HSE06-D3//r2SCAN+rVV10 run on NH adsorbed on OH-terminated amorphous SiO₂ (4.1 OH nm⁻²), coverage 0.69 per nm², intact (remark: the same calculation in r2SCAN+rVV10 missed its lab check; one small patch, and a learned potential made the glass; the surface is metastable, as it has a lower form; at best metastable, as a reacted form is lower in r2SCAN+rVV10) finished: E_ads (negative for stable adsorption) = -0.35 eV